| compound | space group | system | functional | remark | result |
|---|---|---|---|---|---|
| corundum (alumina) | - | Hf–Hf complex (Hf_Al–Hf_Al), charge +1, spin 1/2, about D3 symmetry, nucleus: O with 3 Al at 1.85 to 2.00 Å and 1 Hf at 2.01 Å, 2.01 Å from the atom with the most spin, mean of 6 alike | HSE06 | - | ¹⁷O isotropic hyperfine coupling constant -0.94 MHz; ¹⁷O anisotropic HFCC A_aniso (A∥ = A_iso + 2A_aniso) -1.99 MHz; N↑ − N↓ in the atom's Voronoi cell 0.018 electrons; p-orbital spin population in the atom's PAW sphere 0.005 electrons |
| sinoite (disilicon dinitride oxide) | - | P–F complex (P_Si–F_O), charge -1, spin 1/2, about C1 symmetry, nucleus: O with 2 Si at 1.59 to 1.62 Å, 2.84 Å from the atom with the most spin | DD-PBE0 on HSE06 geometries | this charge is never the stable one | ¹⁷O isotropic hyperfine coupling constant -27.2 MHz; ¹⁷O anisotropic HFCC A_aniso (A∥ = A_iso + 2A_aniso) -6.18 MHz; eQV_zz/h at the ¹⁷O nucleus -5.44 MHz; N↑ − N↓ in the atom's Voronoi cell 0.048 electrons |
| ordered Hf0.5Zr0.5O2 | Pc | Si–Si complex (Si_Hf–Si_Hf), polar orthorhombic phase, Hf and Zr in alternate (001) planes, charge +1, spin 1/2, about C1 symmetry, nucleus: O with 1 Si at 1.65 Å and 2 Zr at 2.18 to 2.34 Å, 2.56 Å from the atom with the most spin | PBEsol on HSE06 geometries | a lower, rearranged state exists | ¹⁷O isotropic hyperfine coupling constant -13.1 MHz; ¹⁷O anisotropic HFCC A_aniso (A∥ = A_iso + 2A_aniso) -13.2 MHz; eQV_zz/h at the ¹⁷O nucleus -3.65 MHz; N↑ − N↓ in the atom's Voronoi cell 0.082 electrons |
| monoclinic HfO2 | P21/c | interstitial Rh, charge 0, spin 1/2, about C1 symmetry, nucleus: O with 3 Hf at 2.10 to 2.14 Å and 1 Rh at 2.22 Å, 2.22 Å from the atom with the most spin | r2SCAN on HSE06 geometries | this charge is never the stable one; in a test radical the isotropic part was over 25% off the all-electron value | ¹⁷O isotropic hyperfine coupling constant -53.0 MHz; ¹⁷O anisotropic HFCC A_aniso (A∥ = A_iso + 2A_aniso) -9.91 MHz |
| anatase TiO2 | I41/amd | Mn on Ti's site, charge -1, spin 2, about D2d symmetry, nucleus: O with 2 Ti at 1.85 to 1.92 Å and 1 Mn at 2.02 Å, 2.02 Å from the atom with the most spin, mean of 4 alike | r2SCAN on HSE06 geometries | in a test radical the isotropic part was over 25% off the all-electron value | ¹⁷O isotropic hyperfine coupling constant -11.4 MHz; ¹⁷O anisotropic HFCC A_aniso (A∥ = A_iso + 2A_aniso) -0.57 MHz |
| MgO (magnesium oxide) | Fm-3m | Ni-on-Mg substitution, charge +1, spin 1/2, about D4h symmetry, nucleus: O with 5 Mg at 2.09 to 2.11 Å and 1 Ni at 2.13 Å, 2.13 Å from the atom with the most spin, mean of 2 alike | r2SCAN on HSE06 geometries | in a test radical the isotropic part was over 25% off the all-electron value | ¹⁷O isotropic hyperfine coupling constant -52.8 MHz; ¹⁷O anisotropic HFCC A_aniso (A∥ = A_iso + 2A_aniso) -17.3 MHz |
| baddeleyite (zirconia) | - | H–Cl complex (H_i–Cl_O), charge +1, spin 1/2, on the O site with 3 Zr at a mean 2.09 Å, about C1 symmetry, nucleus: O with 1 H at 0.97 Å and 3 Zr at 2.21 to 2.27 Å, 2.27 Å from the atom with the most spin | DD-PBE0 on HSE06 geometries | this charge is never the stable one | ¹⁷O isotropic hyperfine coupling constant 1.70 MHz; ¹⁷O anisotropic HFCC A_aniso (A∥ = A_iso + 2A_aniso) -2.03 MHz; eQV_zz/h at the ¹⁷O nucleus -5.59 MHz; N↑ − N↓ in the atom's Voronoi cell 0.022 electrons |
| argutite (germanium dioxide) | - | F–As complex (F_O–As_Ge), charge +1, spin 1/2, about Cs symmetry, nucleus: O with 2 Ge at 1.86 to 1.94 Å and 1 As at 1.94 Å, 1.94 Å from the atom with the most spin | HSE06 | this charge is never the stable one | ¹⁷O isotropic hyperfine coupling constant -116 MHz; ¹⁷O anisotropic HFCC A_aniso (A∥ = A_iso + 2A_aniso) -21.2 MHz; eQV_zz/h at the ¹⁷O nucleus 9.00 MHz; asymmetry of the EFG tensor 0.11; N↑ − N↓ in the atom's Voronoi cell 0.128 electrons; net s-electron spin within the atom's projector augmented-wave sphere 0.013 electrons |